First-principles data

monoclinic Ta3NbN5 in #8 was studied in GGA-PBEsol, where its V/N equals 11.0 A^3/atom.

Within r²SCAN, rhombohedral Mg4RhPd2Ag in #166 (ε_biax = +1.5% in the (11-20) plane) is found to have an electronic DOS in a window of about ±0.2 eV centered on the Fermi energy of 0.402 states/eV per atom, an elastic strain energy of 3.555 meV atom⁻¹ and a half-trace of the in-plane stress tensor (compression negative) of 2.387 GPa.

tetragonal ordered Nb0.8Ta0.2W in #123 was studied in HSE, where its electronic DOS in a window of about ±0.2 eV centered on the Fermi energy equals 0.557 states/eV per atom.

Within PET-OMat-S (machine-learned potential), tetragonal Sc3Ni2Cd in #123 (remark: without LO-TO splitting) is found to have a highest Γ-point phonon frequency of 256 cm^-1.

monoclinic ordered In0.125Al0.875As0.875P0.125 in #8 was studied in GGA-PBEsol (remark: doubtful), where its electron band mass equals 0.32 m_e.

Within PET-OMat-S (machine-learned potential), MoCoGe in Pnma is found to have a V/N of 13.5 A^3/atom.

Within HSE06+D3, monoclinic C2MgN2Se2 in #14 is found to have a computed minimum vertical band gap of 4.443 eV.

Within PET-MAD-S 1.6 (machine-learned potential), triclinic Zn2In2GaGe in #1 (ε_biax = -0.8% in the (001) plane) (remark: doubtful) is found to have an elastic strain energy of 0.713 meV atom⁻¹ and a half-trace of the in-plane stress tensor (compression negative) of -0.677 GPa.

Within HSE12, trigonal ordered Hf0.5Zr0.5S1.75Se0.25 in #156 (uniaxial strain ∥ [0001]: +2%, transverse dimensions constant) is found to have a computed band gap of 1.42 eV.

tetragonal CrAu2 in #139 was studied in MACE-MPA-0 (machine-learned potential), where its V/N equals 17.3 A^3/atom.

tetragonal WRuNi2 in #139 was studied in GGA-PBEsol, where its lowest ω_opt(Γ) (< 0 if imaginary) equals 123.3 cm^-1.

tetragonal Ru3Pt2NiAl2 in #123 was studied in WC, where its electronic DOS in a window of about ±0.2 eV centered on the Fermi energy equals 0.926 states/eV per atom.